{"compound": "Pd4RuTi3", "space_group": "P4/mmm, #123", "method": "DFT (PBEsol)", "electronic density of states near the Fermi level (within about 0.2 eV) [states/eV per atom]": 0.560}
{"compound": "palladium silicide", "space_group": "P4/nmm, #129", "method": "HSE06 hybrid DFT", "electronic density of states near the Fermi level (within about 0.2 eV) [states/eV per atom]": 0.106}
{"compound": "As2BaIrRu", "space_group": "I-4m2, #119", "method": "HISS", "electronic density of states near the Fermi level (within about 0.2 eV) [states/eV per atom]": 0.310}
{"compound": "Mg2YIr2", "space_group": "I4/mmm", "method": "MS0", "electronic density of states near the Fermi level (within about 0.2 eV) [states/eV per atom]": 0.387}
{"compound": "GeSi3TiZr", "space_group": "C2, #5", "method": "r2SCAN meta-GGA", "electronic density of states near the Fermi level (within about 0.2 eV) [states/eV per atom]": 0.328, "Drude plasma energy ħω_p averaged over directions [eV]": 5.337, "direction-averaged ρλ [10⁻¹⁶ Ω m²]": 12.88}
{"compound": "Mo4Ta", "space_group": "I4/m, #87", "system": "(001) in-plane biaxial strain of +1.2%", "method": "r2SCAN+SOC", "electronic density of states near the Fermi level (within about 0.2 eV) [states/eV per atom]": 0.453, "strain energy [meV atom⁻¹]": 7.253, "mean in-plane normal stress in the tension-positive convention [GPa]": 5.945}
{"compound": "CsCl-type RuZr", "method": "DFT (PBEsol)", "electronic density of states near the Fermi level (within about 0.2 eV) [states/eV per atom]": 0.312, "avg. Fermi velocity vF [10⁵ m/s]": 6.832}
{"compound": "Al4NbZr", "space_group": "F-43m, #216", "system": "(001) in-plane biaxial strain of -0.5%", "method": "optB86b-vdW", "electronic density of states near the Fermi level (within about 0.2 eV) [states/eV per atom]": 0.382, "strain energy [meV atom⁻¹]": 0.798, "mean in-plane normal stress in the tension-positive convention [GPa]": -1.503}